Q: What does rev-vdW-DF2 give for Mo(acac)3 on the Si-covered Mo(110) surface (Si coverage 11.4 nm⁻²) (1.75 nm² cell, acac: acetylacetonate) (remark: this method missed its lab check on clean surfaces)?
A: The adsorption energy E_ads (negative = bound) is -1.66 eV.

Task: estimate the optB88-vdW//rev-vdW-DF2 result for Ru(acac)2(CO)2 adsorbed on Al-terminated RuAl(100) precovered with 1.9 CH3CH(CH2)CH3 per nm² (1.61 nm² cell, acac: acetylacetonate) (remark: the same calculation in rev-vdW-DF2 missed its lab check on clean surfaces).
Answer: adsorption energy E_ads (negative = bound) -4.90 eV and E_ads − E_ads(clean surface), positive if weaker -0.04 eV

Q: What does optB88-vdW//rev-vdW-DF2 give for CH2CHCCH on the (100) surface of rhodium (remark: the same calculation in rev-vdW-DF2 missed its lab check)?
A: The adsorption energy E_ads (negative = bound) is -3.92 eV and the formation energy w.r.t. CH4(g) + H2(g) is 2.87 eV.

Q: What does r²SCAN+rVV10//rev-vdW-DF2 give for NO on C2H5-precovered Ru(0001) (4.9 C2H5/nm²) (1.02 nm² cell) (remark: the same calculation in rev-vdW-DF2 missed its lab check on clean surfaces; the layer has a lower arrangement that the search missed; the search may have missed a lower arrangement of the layer)?
A: The adsorption energy E_ads (negative = bound) is -3.03 eV and the E_ads − E_ads(clean surface), positive if weaker is -0.13 eV.

Task: estimate the RPBE-D3//r²SCAN+rVV10 result for Si2H6/fluorinated rutile-SnO2(110) (F_t 4.7 nm⁻², F_br 4.7 nm⁻²) (coverage 0.78 per nm², intact) (remark: not checked against measurements; the gap nearly closes, so it's sensitive to the cell and method; depends on the slab's thickness; at best metastable, as a reacted form is lower in r2SCAN+rVV10).
Answer: adsorption energy (negative if bound) -0.31 eV

Q: What does r²SCAN+rVV10//rev-vdW-DF2 give for HCOOH* on Ir(111) at an EtCp precoverage of 1.9 nm⁻² (1.61 nm² cell) (remark: the same calculation in rev-vdW-DF2 missed its lab check on clean surfaces)?
A: The adsorption energy E_ads (negative = bound) is -0.70 eV.

Q: What does RPBE-D3//r²SCAN+rVV10 give for hexafluorobutadiene adsorbed on GaN(0001), with OH on three in four of the top Ga atoms and H2O on the rest (coverage 0.95 per nm², intact) (remark: not checked against measurements; the slab has an unscreened polarization field; the surface is metastable, as it has a lower form; at best metastable, as a reacted form is lower in r2SCAN+rVV10)?
A: The adsorption energy (negative if bound) is -0.28 eV.

Q: What does r²SCAN+rVV10//rev-vdW-DF2 give for CH3 adsorbed on Ni-terminated δ-Ni2Si(100) (axes b < a < c) precovered with 2.9 CH2CHCH2 per nm² (1.05 nm² cell) (remark: the same calculation in rev-vdW-DF2 missed its lab check on clean surfaces)?
A: The adsorption energy E_ads (negative = bound) is -2.00 eV and the E_ads − E_ads(clean surface), positive if weaker is 0.15 eV.